MgCuZn4O6 (P3m1), at 8 GPa by PBE -> magnetization M 0.0 μB per atom
orthorhombic zirconium vanadium oxide ZrVO$_4$ (Pmc2$_1$) by r2SCAN -> magnetization M 0.2 μB per atom
tetragonal Eu$_3$BaF$_4$Cl$_4$ (P4mm) by PBE+U -> magnetization M 1.8 μB per atom
monoclinic Fe$_2$CaSi$_4$O$_{12}$ (C2) by PBEsol (remark: not the ground state) -> magnetization M 0.5 μB per atom